First-principles data

formula	functional	remark	electron injection barrier [eV]	hole injection barrier [eV]
cubic YIr₂(110)/orthorhombic ScAlO₃(001) interface	r2SCAN+rVV10 with HSE06 band edges	this method failed a lab check: a barrier's change between two metals on one substrate	2.73	3.80
cubic Al(100)/cubic SrO(100) interface	r2SCAN+rVV10 with HSE06 band edges	this method failed a lab check: a barrier's change between two metals on one substrate	1.50	3.27